Within r²SCAN+rVV10, the Cs3BiTe3 (1 1 1) surface in P2_13, #198 is found to have an E_surf of 0.26 J/m².